aqueous SiF<sub>3</sub>-OPO(OH)<sub>2</sub> + H<sub>3</sub>PO<sub>4</sub> reaction (Si–O cleavage, cluster model of phosphosilicate glass), 3 additional explicit water molecules, 1 M etchant, associative mechanism
functional: PBE0-D3(BJ)/SMD//B3LYP-D4
remark: this method missed its lab check
Gibbs energy barrier at 25 °C (largest rise from the reactants or any minimum reached first, even off the path): 36.0 kJ/mol
log10 of the Eyring rate per bond in s⁻¹ (25 °C, 1 mol/L of etchant): 6.5

Si(SiH<sub>3</sub>)(OH)<sub>2</sub>-H + H<sub>2</sub>O<sub>2</sub> + NH<sub>3</sub> reaction in water oxidizing the Si-H bond (silicon cluster model), 1 mol dm⁻³ preassociated etchant, 3 further water molecules treated explicitly, oxidation in more than one elementary step
functional: DLPNO-CCSD(T)/CBS//B3LYP-D4 plus ωB97M-V/SMD solvation
remark: this method missed its lab check
Gibbs energy barrier at 25 °C (largest rise from the reactants or any minimum reached first): 65.9 kJ/mol
log10 of the Eyring rate per bond in s⁻¹ (25 °C, 1 mol/L of preassociated etchant): 1.3

the aqueous cleavage of the Si-O bond of SiF3-OAl(OH)3⁻ (a cluster model of a silicate of Al) by water, 3 further explicit waters, in pure water, associative path
functional: r2SCAN-D4/SMD//B3LYP-D4
remark: this method missed its lab check; the metal has fewer neighbors than in many solids, so may react far more easily than its film; the metal may hold too few waters; forms with a further bridge, which can be much lower, were left out
Gibbs energy barrier at 25 °C (largest rise from the reactants or any minimum reached first): 43.0 kJ/mol
log10 of the Eyring rate per bond in s⁻¹ (25 °C, in pure water): 5.3

rupture of the Si–N linkage upon HF<sub>2</sub>⁻ attack on Si(NH<sub>2</sub>)<sub>2</sub>(OH)–NHSiH<sub>3</sub> (a molecular model of silicon nitride) in aqueous media, no further explicit waters, etchant at 1 mol/L, associative path
functional: DLPNO-CCSD(T)/CBS//B3LYP-D4 plus ωB97M-V/SMD solvation
remark: this method missed its lab check; probably overstates the barrier, as another protonated group would leave first; with so few waters the barrier may be far off; ωB97M-V's Si-N barriers are far below those from measured etch rates
Gibbs energy barrier at 25 °C (largest rise from the reactants or any minimum reached first): 69.1 kJ/mol
log10 of the Eyring rate per bond in s⁻¹ (25 °C, 1 mol/L of etchant): 0.7

hydrolysis of the Si–N bond in the silicon nitride cluster model SiF<sub>3</sub>-NHSiH<sub>3</sub> by water in aqueous solution, 1 extra explicit H2O, pure water with no added etchant, stepwise via adduct
functional: ωB97M-V/SMD//B3LYP-D4
remark: this method missed its lab check; ωB97M-V's Si-N barriers are far below those from measured etch rates
Gibbs energy barrier at 25 °C (largest rise from the reactants or any minimum reached first): 56.9 kJ/mol
log10 of the Eyring rate per bond in s⁻¹ (25 °C, in pure water): 2.8

the aqueous oxidation of the Si-H bond of Si(SiH3)(OH)2-H (a cluster model of silicon) by H2O2 with HF, 3 further explicit waters, etchant at 1 mol/L, its parts already together, multistep oxidation
functional: DLPNO-CCSD(T)/CBS//B3LYP-D4 plus ωB97M-V/SMD solvation
remark: this method missed its lab check
Gibbs energy barrier at 25 °C (largest rise from the reactants or any minimum reached first): 109.2 kJ/mol
log10 of the Eyring rate per bond in s⁻¹ (25 °C, 1 mol/L of preassociated etchant): -6.3

oxidation of the Si-Si bond in the silicon cluster model Si(SiH<sub>3</sub>)<sub>2</sub>F-SiH<sub>3</sub> by aqueous H<sub>2</sub>O<sub>2</sub>/HF, 1 mol dm⁻³ preassociated etchant, 3 further water molecules treated explicitly, oxidation in more than one elementary step
functional: ωB97M-V/C-PCM//B3LYP-D4
remark: this method missed its lab check
Gibbs energy barrier at 25 °C (largest rise from the reactants or any minimum reached first): 97.6 kJ/mol
log10 of the Eyring rate per bond in s⁻¹ (25 °C, 1 mol/L of preassociated etchant): -4.3

Ge(SiH<sub>3</sub>)<sub>2</sub>(OH)-SiH<sub>3</sub> + ClO⁻ reaction in aqueous solution (Ge–Si bond oxidation, SiGe cluster model), explicit solvation by 3 further H2O, 1 mol/L etchant, a pathway other than the lowest identified, oxidation proceeding in one step
functional: LC-ωPBE-D3(BJ)/SMD//B3LYP-D4
remark: this method missed its lab check; only the oxidant's O transfer was searched, and its Cl transfer may be much faster; ωB97M-V's barriers for Ge and SiGe are far above those from measured etch rates
Gibbs energy barrier at 25 °C (largest rise from the reactants or any minimum reached first): 47.0 kJ/mol